Calculated properties

Task: estimate the r2SCAN+U result for CaMnAmTiO6 (Pc).
Answer: Mn-site μ_spin magnitude (incl. SOC) 3.26 μB, Am-site μ_spin magnitude (incl. SOC) 5.18 μB and net spin moment with SOC 1.82 μB per formula unit

Q: What does r2SCAN+U give for monoclinic barium cobalt neptunium oxide (BaCoNpO₅) (No. 15)?
A: The Co-site μ_spin magnitude (incl. SOC) is 2.47 μB, the Np-site μ_spin magnitude (incl. SOC) is 1.02 μB and the net spin moment with SOC is 3.94 μB per formula unit.

Task: estimate the r2SCAN+rVV10 result for GdSbTe (P4/nmm).
Answer: Gd-site μ_spin magnitude (incl. SOC) 7.04 μB

Q: What does r2SCAN+rVV10 give for rhombohedral rubidium protactinium uranium sulfide (Rb₄PaU₃S₈) (No. 166)?
A: The Pa-site μ_spin magnitude (incl. SOC) is 1.05 μB and the U-site μ_spin magnitude (incl. SOC) is 2.38 μB.

Q: What does r²SCAN give for MgFePt2 (P4/mmm)?
A: The Fe-site μ_spin magnitude (incl. SOC) is 3.39 μB.

Q: What does r²SCAN give for orthorhombic lithium strontium ytterbium phosphide (Li₄SrYb₂P₄) (No. 71)?
A: The Yb-site μ_spin magnitude (incl. SOC) is 0.10 μB and the net spin moment with SOC is 0.20 μB per formula unit.

Task: estimate the r2SCAN+rVV10 result for orthorhombic uranium tin telluride (USnTe₄) (No. 36).
Answer: U-site μ_spin magnitude (incl. SOC) 2.00 μB and net spin moment with SOC 1.91 μB per formula unit

Task: estimate the r²SCAN result for monoclinic calcium copper iridium oxide (Ca₂CuIrO₆) (No. 14).
Answer: Cu-site μ_spin magnitude (incl. SOC) 0.72 μB and Ir-site μ_spin magnitude (incl. SOC) 0.95 μB

Task: estimate the r²SCAN result for orthorhombic Ti-Fe-Pt compound TiFe₂Pt₃ (No. 47).
Answer: Ti-site μ_spin magnitude (incl. SOC) 0.53 μB, Fe-site μ_spin magnitude (incl. SOC) 3.20 μB and net spin moment with SOC 6.23 μB per formula unit

Task: estimate the r²SCAN result for cubic thallium uranium plutonium oxide (Tl₂UPuO₆) (No. 225).
Answer: Pu-site μ_spin magnitude (incl. SOC) 3.36 μB and net spin moment with SOC 3.82 μB per formula unit

Task: estimate the r²SCAN result for tetragonal Mn-Pd-Au compound MnPd₄Au₄ (No. 139).
Answer: Mn-site μ_spin magnitude (incl. SOC) 4.29 μB and net spin moment with SOC 4.89 μB per formula unit

Q: What does r²SCAN give for cubic Cr-Pt-Cu compound CrPt₆Cu (No. 225)?
A: The Cr-site μ_spin magnitude (incl. SOC) is 3.12 μB.

Task: estimate the r2SCAN+U result for monoclinic sodium molybdenum rhenium oxide (Na₂MoReO₆) (No. 14).
Answer: Mo-site μ_spin magnitude (incl. SOC) 1.27 μB

Task: estimate the r²SCAN result for MnAu7 (I4/mmm).
Answer: Mn-site μ_spin magnitude (incl. SOC) 4.33 μB and net spin moment with SOC 4.45 μB per formula unit

Q: What does r²SCAN give for tetragonal thallium copper manganese sulfide (TlCuMnS₂) (No. 119)?
A: The Mn-site μ_spin magnitude (incl. SOC) is 3.92 μB.

Q: What does r²SCAN give for orthorhombic protactinium vanadium oxide (Pa₂VO₆) (No. 58)?
A: The Pa-site μ_spin magnitude (incl. SOC) is 0.14 μB, the V-site μ_spin magnitude (incl. SOC) is 1.95 μB and the net spin moment with SOC is 2.97 μB per formula unit.

Task: estimate the r2SCAN+rVV10 result for rhombohedral plutonium chloride (PuCl₃) (No. 148).
Answer: Pu-site μ_spin magnitude (incl. SOC) 4.53 μB

Q: What does r²SCAN give for tetragonal Hf-Ti-Pd compound HfTi₂Pd₂ (No. 139)?
A: The Hf-site μ_spin magnitude (incl. SOC) is 0.18 μB and the net spin moment with SOC is 0.26 μB per formula unit.

Q: What does r2SCAN+U give for trigonal manganese tin fluoride (Mn₂SnF₆) (No. 162)?
A: The Mn-site μ_spin magnitude (incl. SOC) is 4.27 μB.

Task: estimate the r²SCAN result for monoclinic strontium cerium osmium oxide (Sr₂CeOsO₆) (No. 14).
Answer: Os-site μ_spin magnitude (incl. SOC) 0.91 μB

Q: What does r2SCAN+U give for rhombohedral francium radium cobalt fluoride (FrRa₂Co₂F₉) (No. 160)?
A: The Co-site μ_spin magnitude (incl. SOC) is 2.61 μB.

Q: What does r²SCAN give for monoclinic iron thorium sulfide (FeTh₈S₁₇) (No. 12)?
A: The Fe-site μ_spin magnitude (incl. SOC) is 3.40 μB.

Q: What does r2SCAN+U give for Fe2PtO6 (Pnnm)?
A: The Fe-site μ_spin magnitude (incl. SOC) is 3.65 μB.

Task: estimate the r²SCAN result for V2NiAu (P4/mmm).
Answer: V-site μ_spin magnitude (incl. SOC) 1.32 μB

Q: What does r2SCAN+rVV10 give for monoclinic europium lutetium telluride (EuLu₂Te₄) (No. 10)?
A: The Eu-site μ_spin magnitude (incl. SOC) is 6.83 μB and the net spin moment with SOC is 6.96 μB per formula unit.

Q: What does r²SCAN give for monoclinic cesium platinum oxide (Cs₂Pt₃O₈) (No. 12)?
A: The Pt-site μ_spin magnitude (incl. SOC) is 0.20 μB.

Q: What does r²SCAN give for tetragonal La-Ni-Ir-Sn compound La₂Ni₃IrSn₄ (No. 115)?
A: The Ir-site μ_spin magnitude (incl. SOC) is 0.20 μB and the net spin moment with SOC is 0.75 μB per formula unit.

Task: estimate the r²SCAN result for tetragonal Co-Ni-Ir compound Co₂Ni₉Ir (No. 123).
Answer: Co-site μ_spin magnitude (incl. SOC) 2.05 μB, Ir-site μ_spin magnitude (incl. SOC) 0.71 μB and net spin moment with SOC 11.43 μB per formula unit

Task: estimate the r2SCAN+rVV10 result for orthorhombic strontium gadolinium silver telluride (SrGdAgTe₃) (No. 63).
Answer: Gd-site μ_spin magnitude (incl. SOC) 7.00 μB

Task: estimate the r²SCAN result for rhombohedral Sc-Ni-Ir compound Sc₂Ni₁₅Ir₂ (No. 166).
Answer: Ni-site μ_spin magnitude (incl. SOC) 0.63 μB, Ir-site μ_spin magnitude (incl. SOC) 0.49 μB and net spin moment with SOC 9.03 μB per formula unit

Task: estimate the r2SCAN+U result for trigonal MnBa₃Sb₂O₆ (No. 164).
Answer: Mn-site μ_spin magnitude (incl. SOC) 4.19 μB

Task: estimate the r²SCAN result for tetragonal V-Pd-Pt compound VPd₂Pt₉ (No. 123).
Answer: V-site μ_spin magnitude (incl. SOC) 1.33 μB and net spin moment with SOC 0.75 μB per formula unit